Simulation summary

Within r2SCAN, a (0 1 0)-oriented orthorhombic Ga2Mg5 surface (Ibam, no. 72) (top layer a half layer of Mg, then Mg and Ga) is found to have a WF of 3.66 eV. Antisite Ge on the Al sublattice in monoclinic AlGePSr2 (P21/m, no. 11) was studied in r2SCAN+rVV10 with HSE06 band edges, where its number of unpaired spins in charge state +1 equals 0.00 and its number of unpaired spins in charge state 0 equals 1. Within r2SCAN with HSE06 band edges, substitutional Si on the P site in monoclinic BeP2 (C2/c, no. 15) (site 4e, (x, y, z) = (0, 0.56, 0.25), μ limit with the lowest defect E_form) is found to have a defect formation energy with E_F halfway between the VBM and CBM of 1.47 eV. O vacancy in YBiO3 (R3c) was studied in r2SCAN with HSE06 band edges (remark: further charges may be stable), where its ZPL energy for hole capture by the 0 charge state equals 2.41 eV, its Franck–Condon shift for hole capture at charge 0 equals 0.80 eV, its ⟨ħω⟩ (h⁺ capture, initial q = 0) equals 39 meV, its Huang–Rhys factor (lower bound) for hole capture in the 0 charge state equals 20.3, its classical barrier for nonradiative hole capture in charge state 0 equals 0.81 eV and its PL peak position for radiative hole capture by the 0 charge state equals 1.61 eV.